bare Ge(100), with buckled dimers (p(2×2)), surface Ge atom (bonded to 3 Ge, and to Mo of the adsorbate; 0.5 Å below the adsorbate-free surface's top heavy atom; one of 2 alike) beside reacted Mo(CO)6 (split into C5MoO5 (on Ge) and CO (on Ge)), coverage 0.78 per nm² / PBEsol ΔSCF on r2SCAN+rVV10 geometries (remark: its lab check passed, but had no case like this; a 3p hole stands in for the 3d one; other products may be lower) / core-level Ge 3d5/2 binding energy (from the vacuum level of the adsorbate-free surface, calibrated to one measured line): 33.64 eV / core-level Ge 3d5/2 binding-energy shift (relative to the substrate's own line): -0.19 eV
Si0.5Ge0.5(100)(2×1) surface with one hydrogen atom bonded to each end of every dimer, surface Ge atom (bonded to 3 Si, and to Mo of the adsorbate; level with the adsorbate-free surface's top heavy atom) beside reacted MoO2Cl2 (split into Cl2HMoO (with H from the slab, on Ge) and O (on Si)), surface coverage 0.82 nm⁻² / r2SCAN ΔSCF on r2SCAN+rVV10 geometries (remark: its lab check passed, but had no case like this; one random arrangement of the alloy; a 3p hole stands in for the 3d one; other products may be lower) / core-level Ge 3d5/2 binding energy (from the vacuum level of the adsorbate-free surface, calibrated to one measured line): 33.77 eV / core-level Ge 3d5/2 binding-energy shift (relative to the substrate's own line): 0.14 eV / initial-state part of the Ge 3d5/2 shift (relative to the substrate's own line): 0.08 eV / final-state (screening) part of the Ge 3d5/2 shift (relative to the substrate's own line): 0.06 eV